Simulation summary

We ran transition-state theory on r²SCAN+rVV10 on the reaction O-[C3H9Si]* + HfCl4 → O-HfCl3* + [C3H9Si]Cl at a full inhibitor layer of (dimethylamino)trimethylsilane (bound by SiMe3(NMe2) + H* → SiC3H9* + C2H7N; 0.7 per nm²) on methyl-functionalized amorphous SiO2 (model of SiOCH) with 2.8 Si-CH3/nm² and 1.4 OH/nm² (1.45 nm² cell, gas at 10 Pa) (remark: not checked against measurements; one patch of a glass that a learned potential made; the slab may have a lower form; with estimated vibrations) and found that its log10(ν / s⁻¹) of the reaction out of the adsorbed state at 250 °C is 12.7 and its log10(k/s⁻¹) from the adsorbed state at 250 °C is 0.4. We ran transition-state theory on r²SCAN+rVV10 on the reaction [C4H10O3P]* + Ru(chd)(CO)3 → [C4H10O3P]Ru(chd)(CO)2* + CO (Ru(chd)(CO)3 = tricarbonyl(1,3-cyclohexadiene)ruthenium) at a full inhibitor layer of butylphosphonic acid (bound by BuPO3H2 → PC4H10O3* + ½ H2; 5.6 per nm²), less one molecule per cell, on bare TiN(100) slab (1.78 nm² cell, gas at 10 Pa) (remark: not checked against measurements; from a constrained structure, not a true saddle; with estimated vibrations) and found that its log10(ν / s⁻¹) of the reaction out of the adsorbed state at 250 °C is 11.3 and its log10(k/s⁻¹) from the adsorbed state at 250 °C is -30.2. We ran transition-state theory on r²SCAN+rVV10 on the reaction Hf(NEtMe)4 → Hf(NEtMe)3* + NEtMe* (Hf(NEtMe)4 = tetrakis(ethylmethylamido)hafnium) at a full inhibitor layer of trimethoxy(propyl)silane (bound by Si(nPr)(OMe)3 → SiC5H13O2* + CH2O* + ½ H2; 2.0 per nm²) on bare W(110) (1.48 nm² cell, gas at 10 Pa) (remark: not checked against measurements; from a constrained structure, not a true saddle; the inhibitors move aside, over an unknown barrier; with estimated vibrations) and found that its log10(ν / s⁻¹) of the reaction out of the adsorbed state at 250 °C is 9.6 and its log10(k/s⁻¹) from the adsorbed state at 250 °C is -30.4. We ran transition-state theory on r²SCAN+rVV10 on the reaction Mo(CO)6 → Mo(CO)5* + CO at a full inhibitor layer of butyltrihydroxysilane (bound by Si(nBu)(OH)3 + NH2* → SiC4H11O3* + NH3; 3.4 per nm²), less one molecule per cell, on amorphous Si3N4, surface groups: 4.3 NH2/nm² + 4.3 NH/nm² (1.16 nm² cell, gas at 10 Pa) (remark: not checked against measurements; from a constrained structure, not a true saddle; its edge-sharing tetrahedra may be unusually reactive; one patch of a glass that a learned potential made; the reference layer relaxed to a lower form; the slab has a lower form; with estimated vibrations) and found that its log10(ν / s⁻¹) of the reaction out of the adsorbed state at 250 °C is 12.2 and its log10(k/s⁻¹) from the adsorbed state at 250 °C is -2.9. When the reaction [C4H9S]* + HfI4 → I* + [C4H9S]HfI3 at a full inhibitor layer of butanethiol (bound by BuSH → C4H9S* + ½ H2; 6.1 per nm²) on bare Cu(111) (1.48 nm² cell, gas at 10 Pa) is calculated with transition-state theory on r²SCAN+rVV10 (remark: not checked against measurements; a higher saddle may lie on the way; a surface atom is drawn up, over an unknown barrier; an inhibitor lifts off the surface, over an unknown barrier; from a constrained structure, not a true saddle; includes a rearrangement of the surface; the top may be a constrained point on the way into the layer; with estimated vibrations), the log10(ν / s⁻¹) of the reaction out of the adsorbed state at 250 °C is 12.7 and the log10(k/s⁻¹) from the adsorbed state at 250 °C is -14.4. We ran transition-state theory on r²SCAN+rVV10 on the reaction Ru(chd)(CO)3 → C9H7O3Ru* + H* (by C-H scission; Ru(chd)(CO)3 = tricarbonyl(1,3-cyclohexadiene)ruthenium) on bare Ru(0001) (1.01 nm² cell, gas at 10 Pa) (remark: this method missed its lab check on sticking probabilities; a lower path may exist; with estimated vibrations) and found that its log10(ν / s⁻¹) of the reaction out of the adsorbed state at 250 °C is 13.0 and its log10(k/s⁻¹) from the adsorbed state at 250 °C is 1.6. We ran transition-state theory on r²SCAN+rVV10 on the reaction iPrOH → OiPr* + H* (by O-H scission; iPrOH = isopropanol) on OH-terminated amorphous HfO2 (6.7 OH nm⁻²) (1.19 nm² cell, gas at 10 Pa) (remark: this method missed its lab check on sticking probabilities; one patch of a glass that a learned potential made; with estimated vibrations) and found that its log10(ν / s⁻¹) of the reaction out of the adsorbed state at 250 °C is 12.8 and its log10(k/s⁻¹) from the adsorbed state at 250 °C is 8.5. We ran transition-state theory on r²SCAN+rVV10 on the reaction [C4H10O3Si]H* + MoO2Cl2 → [C4H10O3Si]MoO2Cl* + HCl at a full inhibitor layer of butyltrihydroxysilane (bound by Si(nBu)(OH)3 + OH* → SiC4H11O3* + H2O; 3.6 per nm²), less one molecule per cell, on OH-terminated amorphous Al2O3 (7.2 OH nm⁻²) (1.11 nm² cell, gas at 10 Pa) (remark: not checked against measurements; an unconfirmed saddle; one patch of a glass that a learned potential made; the reference layer relaxed to a lower form; the slab has a lower form; with estimated vibrations) and found that its log10(ν / s⁻¹) of the reaction out of the adsorbed state at 400 °C is 13.2 and its log10(k/s⁻¹) from the adsorbed state at 400 °C is 6.1. When the reaction Mo(MeCp)(CO)2(NO) → Mo(MeCp)(CO)2(NO)* (between the inhibitors; Mo(MeCp)(CO)2(NO) = dicarbonyl(methylcyclopentadienyl)(nitrosyl)molybdenum) at a full inhibitor layer of butanethiol (bound by BuSH → C4H9S* + ½ H2; 5.9 per nm²), less one molecule per cell, on bare molybdenum(110) (1.54 nm² cell, gas at 10 Pa) is calculated with transition-state theory on r²SCAN+rVV10 (remark: not checked against measurements; from a constrained structure, not a true saddle; the inhibitors move aside, over an unknown barrier; the top may be a constrained point on the way into the layer; with estimated vibrations), the log10(ν / s⁻¹) of the reaction out of the adsorbed state at 250 °C is 12.1 and the log10(k/s⁻¹) from the adsorbed state at 250 °C is 1.8. We ran transition-state theory on r²SCAN+rVV10 on the reaction Si-H* + SiMe3(NMe2) → Si-NMe2* + SiHMe3 (SiMe3(NMe2) = (dimethylamino)trimethylsilane) on Si(100)-(2×1), with one H on each dimer atom (1.18 nm² cell, gas at 10 Pa) (remark: this method missed its lab check on sticking probabilities; with estimated vibrations) and found that its log10(ν / s⁻¹) of the reaction out of the adsorbed state at 250 °C is 9.9 and its log10(k/s⁻¹) from the adsorbed state at 250 °C is -3.3.